Simulation summary

Formula	Symmetry	System	Method	Remark	Result
β-Si3N4	P63/m	C on Si's site, charge -1, spin 1/2, about C1 symmetry, nucleus: N with 2 Si at 1.62 to 1.63 Å, 2.43 Å from the atom with the most spin	HSE06	this charge is never the stable one	nitrogen-14 hyperfine interaction tensor eigenvalue closest to zero 19.2 MHz; intermediate-magnitude principal value of the ¹⁴N hyperfine tensor 19.3 MHz; principal ¹⁴N hyperfine coupling constant of largest magnitude 24.7 MHz; core polarisation term of the ¹⁴N isotropic HFCC -1.18 MHz
Mo(110) with adsorbed Mo(CH2CHCHCH2)3	-	-	rev-vdW-DF2	this method missed its lab check on binding energies; some starts fell apart, so it may be short-lived	harmonic ΔG_ads at 200 °C, 10 Pa -5.16 eV; harmonic ΔG_ads at 300 °C, 10 Pa -4.85 eV; harmonic ΔG_ads at 400 °C, 10 Pa -4.55 eV
amorphous indium zinc oxide with an atomic In:Zn ratio of 1:3	-	Zn atom (bonded to 4 O; 3.91 Å from the defect) at an O vacancy holding one H (charge -1; as H on metal; the missing O was bonded to 1 In and 3 Zn; nearest metals Zn at 2.0 Å, Zn at 2.1 Å, Zn at 2.4 Å, In at 2.5 Å and Zn at 3.1 Å)	r2SCAN	not checked against measurements; a learned potential made the glass; it may ionize in a larger cell; metals trap two of the electrons, and in HSE06 such forms are almost never as stable as charge +1; includes a lasting rearrangement of the glass; without the cell's charged background, about 0.2 eV higher per unit of positive charge; with the core hole its sign may differ	initial-state contribution to the Zn 1s binding energy shift from the average over Zn atoms in the defect-free film -0.06 eV; initial-state zinc 1s core-electron binding energy minus that of the same atom without the defect 0.18 eV
H2O on clean Rh(111)	-	coverage 1.01 per nm², intact	vdW-DF2	-	min. d(O–Rh), adsorbate O to surface Rh 2.41 Å
gaseous RuBr2⁺	-	cation of: ruthenium dibromide	ωB97M-V//ωB97X-D3(BJ)	a ground state's spin is unsure	spin degeneracy of the electronic ground state 4
amorphous InGaZnO4 with a low mass density of 5.24 g cm⁻³	-	Ga atom (neighbours O at 1.82, 1.85 and 1.87 Å; nearest metal Zn at 2.81 Å; 1.49 Å from the defect) with the most spin in its sphere at an O vacancy (charge +1; the missing O was bonded to 1 In, 1 Ga and 1 Zn; nearest metals Ga at 1.5 Å, Zn at 2.0 Å, In at 2.4 Å, Zn at 3.0 Å and In at 3.6 Å)	r2SCAN	a learned potential made the glass; this form is never the stable one in HSE06	atomic s spin population ρ_s in the PAW sphere 0.079 electrons; p-orbital spin population in the atom's PAW sphere 0.096 electrons; d-projected spin population within the atomic PAW sphere 0.011 electrons
(In, Ta)-codoped t-HfO2 (P42/nmc) with dopants on 6.25% and 6.25% of cation sites, respectively	-	stress-free, one quasi-random Hf28In2Ta2O64 cell	PBEsol	the same calculation in r2SCAN+rVV10 missed its lab check; the tetragonal cell is distorted, and is tetragonal only on average	average clamped static dielectric constant 61.4; ε_min^S (static, smallest principal value) 19.2; ε_2^S (static, ε_1^S ≤ ε_2^S ≤ ε_3^S, principal values) 66.0; largest principal static dielectric constant at fixed strain 99.0
gas-phase ion-pair formation e⁻ + SiF2(SMe) → SiF(SMe)⁺ + F⁻ + e⁻	-	-	PBE0-D3(BJ)//ωB97X-D3(BJ)	not checked against measurements	thermochemical threshold E_th(0 K) 10.27 eV
Pd5TlP	P4/mmm	r2SCAN structure	HSE06	-	a-axis ρ₀λ figure of merit in the constant-mean-free-path approximation 41.0 ×10⁻¹⁶ Ω m²; (ρ₀λ)_c, constant mean free path 25.1 ×10⁻¹⁶ Ω m²; resistivity scaling figure of merit ρλ (constant-λ approximation, from orientation-averaged σ) 33.9 ×10⁻¹⁶ Ω m²
NiAl(110) (clean surface)	-	surface Al atom (bonded to 6 Ni and 4 Al, and to C of the adsorbate; level with the adsorbate-free surface's top heavy atom) beside reacted GaEt3 (split into C4H10Ga (on Al and Ni) and C2H5 (on Al and Ni)), coverage 1.08 per nm²	RPBE ΔSCF on r2SCAN+rVV10 geometries	its lab check passed, but had no case like this; other products may be lower	ΔBE(Al 2p3/2) vs. the substrate peak 0.06 eV
clean copper (111) surface	-	reaction [C4H9S]* + Ru(tmm)(CO)3 → [C4H9S]Ru(tmm)(CO)2* + CO (Ru(tmm)(CO)3 = tricarbonyl(trimethylenemethane)ruthenium) at a full inhibitor layer of butanethiol (bound by BuSH → C4H9S* + ½ H2; 6.1 per nm²), 1.48 nm² cell, gas at 10 Pa	transition-state theory on r2SCAN+rVV10	not checked against measurements; from a constrained structure, not a true saddle; the final products' energy is unknown; with estimated vibrations	log10(r_net / s⁻¹) per site at 150 °C, competing reactions neglected -87.0; log10(r_net / s⁻¹) per site at 250 °C, competing reactions neglected -70.5; log10(r_net / s⁻¹) per site at 350 °C, competing reactions neglected -59.3
4H-silicon carbide	-	P_C-N_C associate, 4H polytype, charge +1, spin 1/2, on the hexagonal site of C and the hexagonal site of C, about C1 symmetry, nucleus: Si with 4 C at 1.87 to 1.89 Å, 2.76 Å from the atom with the most spin	HSE06	sensitive to the k-mesh; the isotropic part lacks core polarization	²⁹Si HFC A_xx (principal value of smallest magnitude) -27.1 MHz; intermediate-magnitude principal value of the ²⁹Si hyperfine tensor -27.3 MHz; largest-magnitude principal component of A(²⁹Si) -30.5 MHz